Calculated properties

- Mn2CrNb3Ge3 [Amm2]: LDA volume 13.9 Å³/atom
- NiLu2O5 [C2/c]: r2SCAN+U volume 11.0 Å³/atom
- Er2Mn2Fe15 [R-3m]: r2SCAN volume 13.8 Å³/atom
- Sn3Se7 [P1]: r2SCAN+rVV10 volume 27.1 Å³/atom